Calculated properties

compound & case & functional & remark & result \\
\hline
F-covered α-cristobalite SiO$_{2}$(101) (4.9 F atoms/nm²) & one impact of a neutral 25 eV Ar atom, 0° off-normal, 0 K slab, initial line of flight 0.67 Å from F (0.9 Å above z = 0) and 1.21 Å from Si (0.6 Å below), depth z positive into the slab from the outermost host atom & r2SCAN molecular dynamics & one trajectory, not a mean & projectile depth at 54.7 fs -0.71 Å; projectile depth at 102.6 fs -0.95 Å; projectile depth at 122.7 fs -1.45 Å; projectile depth at 141.4 fs -1.99 Å; projectile depth at 177.4 fs -3.10 Å \\
($\bar{1}$11)-oriented hydroxylated monoclinic HfO$_{2}$ with 2.3 terminal OH per nm² and 2.3 bridging OH per nm² & one impact of a neutral 25 eV Ar atom, normal incidence, b = 0.89 Å and 1.97 Å to O atoms at 1.8 Å and 1.3 Å below the top respectively, T$_{s}$ = 0 K, depth counted from the highest atom of the host, positive below & r2SCAN molecular dynamics & one trajectory, not a mean & projectile depth at 37.8 fs 1.05 Å; projectile depth at 52.5 fs 1.16 Å; projectile depth at 94.5 fs 0.29 Å; projectile depth at 111 fs -0.25 Å; projectile depth at 127.5 fs -0.83 Å; projectile depth at 160.5 fs -2.05 Å \\
Si(100)-(2×1):Cl with one Cl per dimer Si atom & one impact of a neutral 50 eV Kr atom, normal incidence, b = 1.91 Å and 0.14 Å to Si atoms at 1.2 Å and 2.5 Å below the top respectively, T$_{s}$ = 0 K, depth counted from the highest atom of the host, positive below & r2SCAN molecular dynamics & the slab is thin for this impact; one trajectory, not a mean & projectile depth at 38 fs -0.81 Å; projectile depth at 44.3 fs -0.16 Å; projectile depth at 58.2 fs 1.12 Å; projectile depth at 117 fs 3.63 Å; projectile depth at 316.2 fs 3.57 Å; projectile depth at 583.2 fs 0.11 Å \\
clean Si$_{0.5}$Ge$_{0.5}$(100)-p(2×2) surface with buckled dimers & one impact of a neutral 35 eV Ar atom, incidence: normal, impact parameters: 0.80 Å (first-layer Ge) and 1.81 Å (Ge, 1.5 Å deep), slab temperature: 0 K, depth origin: topmost host atom, positive downward & r2SCAN molecular dynamics & one trajectory, not a mean & projectile depth at 29.5 fs -0.72 Å; projectile depth at 37.5 fs -0.47 Å; projectile depth at 60.6 fs 0.12 Å; projectile depth at 102.7 fs -0.67 Å; projectile depth at 135.7 fs -1.92 Å; projectile depth at 182.9 fs -3.78 Å \\
β-Si$_{3}$N$_{4}$(0001) slab with 6.0 F atoms and 6.0 NH groups per nm² & one impact of a neutral 25 eV Ar atom, 0° off-normal, 0 K slab, initial line of flight 0.15 Å from H (0.7 Å above z = 0) and 0.52 Å from N (0.2 Å below), depth z positive into the slab from the outermost host atom & r2SCAN molecular dynamics & the slab is thin for this impact; one trajectory, not a mean & projectile depth at 1.2 fs -3.64 Å; projectile depth at 7.1 fs -2.99 Å; projectile depth at 13 fs -2.34 Å; projectile depth at 19 fs -1.73 Å; projectile depth at 26.7 fs -1.12 Å; projectile depth at 27.6 fs -1.06 Å \\